First-principles data

Within HSE06, Sc2GeTe in No. 160 is found to have a DOS within ~0.4 eV of EF of 0.164 states/eV per atom.
Within SevenNet-l3i5 (machine-learned potential), SnGeIn4Te8 in No. 10 (remark: doubtful: it includes the strain energy of another functional's geometry) is found to have a mixing energy relative to GeIn2Te4 and SnIn2Te4 in the R-3m structure of 0.744 meV per atom.
Mn9SiGe2 in P-3m1 was studied in SOGGA11, where its net magnetic moment μ equals 1.3 μB/atom.
PdIn(100) surface in No. 12 (12.2 Å film) was studied in r2SCAN, where its DOS within ~0.2 eV of EF equals 0.452 states/eV per atom.